Compound & Space group & Case & lab value & Functional & Remark & Result \\
\hline
C12H10Cl2ZnN2O4 & P-1 & - & - & LDA & - & mean electron mass 2.33 m_e \\
tetragonal NaMnSb2 & P4/nmm, no. 129 & - & - & HSE06 & - & computed band gap 0.0 eV \\
D023 MnPd3 & I4/mmm & -2% biaxial strain in the (100) plane & unstrained MnPd3 (long-period Cu3Au-type superlattice, I4/mmm): ordered moment 4.1 μB (powder, for Mn, neutron diffraction) & PBEsol & - & density of states within about 0.2 eV of the Fermi level 0.916 states/eV per atom; spin polarisation near the Fermi level 2.13 %; largest spin moment on one atom 3.829 μB; energy relative to the unstrained cell 6.105 meV/atom; mean in-plane stress, positive in tension -3.720 GPa \\
monoclinic Y6As2SbBi3 & C2/m, no. 12 & at 4 GPa & - & r2SCAN & - & density of states within about 0.4 eV of the Fermi level 0.130 states/eV per atom \\
Rh2In3 & P-3m1 & - & - & LDA & doubtful: it includes the strain energy of another functional's geometry & energy of formation -0.4 eV/atom \\
triclinic FePt3Ni2 & P1, no. 1 & atomic ordering with P1 symmetry & - & PBEsol & - & net moment 0.9 μB/atom \\
Mg2Cd3ZnO6 & P2/m & -0.5% uniaxial strain along [010] & - & SevenNet-l3i5 (machine-learned potential) & - & volume 12 Å³/atom \\
monoclinic AgScS2O8 & C2/m, no. 12 & - & - & r2SCAN & - & median energy of the optical transitions 11.09 eV \\
monoclinic CdZn2HgSe3Te & Cc, no. 9 & - & - & r2SCAN & - & mean electron mass 0.07 m_e \\
orthorhombic In2TeSe & Fmmm, no. 69 & (010) plane strained biaxially by -2.25% & - & HSE06 & - & computed smallest direct gap 0.158 eV; energy relative to the unstrained cell 5.789 meV/atom; mean in-plane stress, positive in tension -1.373 GPa \\
ErIrSi3 & I4mm & -0.8% uniaxial strain along [001] & - & PBEsol+SOC & - & density of states within about 0.2 eV of the Fermi level 1.342 states/eV per atom; largest spin moment on one atom 2.354 μB; largest orbital moment on one atom, in size 3.598 μB \\
orthorhombic WMo3S6Se2 & Imm2, no. 44 & under +3.6% shear between [001] and [100] & - & GFN1-xTB (tight binding) & doubtful: it relaxed to a cell whose proportions differ from the given one's by over 8% & mean electron mass 0.83 m_e \\
rhombohedral Y5La3Sb8 & R-3m, no. 166 & - & - & PBEsol & - & energy of formation -1.2 eV/atom \\
orthorhombic MnPd4Cu3Ni & Fmm2, no. 42 & - & - & PBEsol+DMFT & - & largest lasting moment of a d shell in the paramagnet 3.885 μB; largest instantaneous moment of a d shell 3.986 μB \\
tetragonal Be8CoIrAl2 & P-4m2, no. 115 & at 3 GPa & - & HSE06 & - & lattice constant a 4.224 Å; lattice constant c 11.94 Å; density 5.882 g/cm³; mean distance to the nearest neighbour 2.211 Å; shortest distance from Ir to its first shell of neighbours 2.475 Å; longest distance from Ir to its first shell of neighbours 2.619 Å \\
ZrTiTe4 & P2/m & -2% uniaxial strain along [001] & - & rSCAN & doubtful & density of states within about 0.2 eV of the Fermi level 0.307 states/eV per atom \\
tetragonal V5WRu4 & P4/mmm, no. 123 & - & - & PBEsol & - & energy of formation -0.2 eV/atom \\
monoclinic ZrSnS2Se2 & Cm, no. 8 & (010) plane strained biaxially by -1.5% & - & r2SCANh & - & computed smallest direct gap 0.733 eV \\
cubic RuCrCoGa & F-43m, no. 216 & - & - & LDA & - & net moment 0.5 μB/atom \\
orthorhombic BaBiCuSe3 & Cmcm, no. 63 & - & - & B1WC & - & computed band gap 2.0 eV \\
Pb4SSeTe2 & C2 & - & - & HSE06 & - & density 7.807 g/cm³; mean distance to the nearest neighbour 2.997 Å; lattice constant a 8.879 Å; lattice constant b 18.10 Å; lattice constant c 7.724 Å; β of the conventional cell 125.0 ° \\
cubic CoRu2Sb & Fm-3m, no. 225 & - & - & r2SCAN+rVV10 & - & density of states within about 0.2 eV of the Fermi level 0.881 states/eV per atom; mean Fermi velocity 2.637 10⁵ m/s; spin polarisation near the Fermi level -12.61 %; largest spin moment on one atom 1.956 μB; orbital moment of the most magnetic element 0.097 μB \\
UZn2Ge2 & I4/mmm & - & - & SevenNet-0 (machine-learned potential) & without LO-TO splitting & top optical phonon 247 cm-1 \\
tetragonal Ca2SbH & P4/nmm, no. 129 & - & - & PBE0 & - & computed band gap 1.6 eV \\
tetragonal Sc2Ni9Ga & P4/mmm, no. 123 & - & - & MACE-MPA-0 (machine-learned potential) & - & volume 12 Å³/atom \\
tetragonal Ag5Cu4 & I4/mmm, no. 139 & - & - & r2SCAN & - & volume 15 Å³/atom \\
cubic InSnSb & F-43m, no. 216 & - & - & vdW-DF-cx & - & density of states within about 0.2 eV of the Fermi level 0.693 states/eV per atom; mean Fermi velocity 8.627 10⁵ m/s \\
monoclinic Ag2CdSiSe2Te2 & C2, no. 5 & - & - & MACE-MPA-0 (machine-learned potential) & without LO-TO splitting & top optical phonon 340 cm-1 \\
rhombohedral In3Al4AsSb6 & R3m, no. 160 & - & - & r2SCAN & - & lattice constant a 4.439 Å; lattice constant c 76.20 Å; density 4.818 g/cm³; mean distance to the nearest neighbour 2.689 Å \\
rhombohedral InCuS & R-3m, no. 166 & - & - & N12 & - & computed band gap 0.0 eV \\
tetragonal Nb2V2Si4As3P & I4mm, no. 107 & - & - & r2SCAN & - & volume 15 Å³/atom \\
cubic Ba3GeO & Pm-3m, no. 221 & fixed Ba3SiO cell & - & r2SCAN & - & mean distance to the nearest neighbour 2.903 Å; mean distance from the Ge site to its 12 nearest neighbours 3.791 Å \\